Simulation summary

According to HSE06, NiAs-type scandium monotelluride (P6_3/mmc) has an average DOS within approximately ±0.2 eV of the Fermi level of 0.540 states/eV per atom. According to HSE06, ZrPd2 (Fddd) has a computed energy gap of 0.00 eV. At the HSE06+D3(BJ) level, ordered Ta0.5Nb1.5Se (P4mm) (biaxially strained by +1.5% in the (001) plane) shows a min. optical phonon freq. at Γ (imag. as negative) of 62.87 1/cm. At the PBEsol level, RbAg2AuS2 (C2/m) (biaxially strained by -0.8% in the (010) plane) (remark: without LO-TO splitting) shows a highest-frequency Γ mode without LO–TO splitting of 355 1/cm. At the PBEsol level, BaSn2O3 (C2/c) (under +1.5% shear between [001] and [010]) (remark: without LO-TO splitting) shows a highest-frequency Γ mode without LO–TO splitting of 597 1/cm. According to MACE-MPA-0 (machine-learned potential), Ba4ZnO5 (I4) has a formation enthalpy of -2.26 eV/atom. At the BEEF-vdW level, RhIrAl2 (Fm-3m) shows an average DOS within approximately ±0.2 eV of the Fermi level of 0.354 states/eV per atom and an average band velocity magnitude at EF of 4.353 10⁵ m/s. At the r²SCAN level, Cd4HgTe5 (R3m) (remark: without LO-TO splitting) shows a highest-frequency Γ mode without LO–TO splitting of 157 1/cm.